MACE-MPA-0 (machine-learned potential) gives Mn₅Ga₂Ge (#119) (+1% biaxial strain in the (001) plane) (remark: not the ground state) a volume of 13.2 Å³ per atom.

PET-MAD-S 1.6 (machine-learned potential) gives Sn₂Sb₂Te₃S₂ (#8) (-3% biaxial strain in the (100) plane) a volume of 30.4 Å³ per atom.